{"compound": "Cs2AgTaSe4", "space_group": "Fddd", "system": "(001) surface", "method": "r²SCAN", "γ_surf [J/m²]": 0.11}
{"compound": "Ni7RhSi16(111) slab", "space_group": "Fm-3m", "system": "without spin polarization", "method": "r²SCAN", "γ_surf [J/m²]": 1.11}
{"compound": "Zr4ZnSi(100) slab", "space_group": "P4/mcc", "method": "r²SCAN", "γ_surf [J/m²]": 1.84}
{"compound": "Dy3Cu6Sn5(011) slab", "space_group": "Immm", "method": "r²SCAN+rVV10", "γ_surf [J/m²]": 1.19}
{"compound": "Cs2RuO4", "space_group": "Pnma", "system": "(210) surface", "method": "r²SCAN+rVV10", "γ_surf [J/m²]": 0.35}
{"compound": "Li5ICl4", "space_group": "R-3m", "system": "(10-17) surface", "method": "r²SCAN", "γ_surf [J/m²]": 0.10}
{"compound": "Cu2FeSn3S8", "space_group": "R-3m", "system": "(21-31) surface, no spin", "method": "r²SCAN+rVV10", "remark": "perhaps lowered by a distortion", "γ_surf [J/m²]": 0.75}
{"compound": "Rb2Se2S(111) slab", "space_group": "Cmc21", "method": "r²SCAN+rVV10", "γ_surf [J/m²]": 0.27}
{"compound": "NiSn(BO3)2(0001) slab", "space_group": "R-3", "method": "r²SCAN+U", "γ_surf [J/m²]": 1.16}
{"compound": "Ni6GeO8(211) slab", "space_group": "Fm-3m", "method": "r²SCAN+U", "γ_surf [J/m²]": 2.00}
{"compound": "chalcopyrite zinc silicon diarsenide(101) slab", "method": "r²SCAN", "γ_surf [J/m²]": 0.85}
{"compound": "γ-tristrontium tungstate(13-1) slab", "method": "r²SCAN", "remark": "perhaps lowered by a distortion", "γ_surf [J/m²]": 0.98}
{"compound": "A15 Mo3Si", "space_group": "Pm-3n", "system": "(100) surface", "method": "GGA-PBEsol", "γ_surf [J/m²]": 2.93}
{"compound": "Sc6IrSb2(11-20) slab", "space_group": "P-62m", "method": "r²SCAN+rVV10", "γ_surf [J/m²]": 1.25}
{"compound": "Ni8Si2P(100) slab", "space_group": "C2/m", "system": "without spin polarization", "method": "r²SCAN", "γ_surf [J/m²]": 1.96}
{"compound": "Cu2HgSnTe3S(100) slab", "space_group": "Cm", "method": "r²SCAN+rVV10", "γ_surf [J/m²]": 0.45}
{"compound": "LiBiGe3Te5(11-20) slab", "space_group": "R3m", "method": "r²SCAN+rVV10", "γ_surf [J/m²]": 0.49}
{"compound": "MgCuZn(100) slab", "space_group": "Imma", "method": "r²SCAN", "γ_surf [J/m²]": 1.41}
{"compound": "Cs3(SH)S(011) slab", "space_group": "P21/c", "method": "r²SCAN+rVV10", "γ_surf [J/m²]": 0.20}
{"compound": "Ag2CdSnTe3S(001) slab", "space_group": "Cm", "method": "r²SCAN+rVV10", "γ_surf [J/m²]": 0.33}
{"compound": "gadolinium titanate(111) slab", "space_group": "Fd-3m", "method": "r²SCAN", "remark": "may be polar", "γ_surf [J/m²]": 1.38}
{"compound": "CuCdAlTe3(51-2) slab", "space_group": "Cm", "method": "r²SCAN+rVV10", "γ_surf [J/m²]": 0.47}
{"compound": "V3MoO6(0001) slab", "space_group": "R3", "method": "r²SCAN+U+rVV10", "γ_surf [J/m²]": 1.76}
{"compound": "YNi4Ge2(211) slab", "space_group": "P42/mnm", "system": "without spin polarization", "method": "r²SCAN", "γ_surf [J/m²]": 1.58}